First-principles data

Q: What does PBEsol on r2SCAN+rVV10 geometries give for an M-phase (P21/c) HfO2 (-111) film with 6 layers of metal ions and vacuum on both sides (bare, doped with 2 Nd for Hf and 1 O vacancy per 44 Å² cell, dopants in the second cation layer) (remark: the same calculation in r2SCAN+rVV10 missed its lab check)?
A: The segregation energy from the film's middle (negative if favorable) is -0.351 eV per Nd.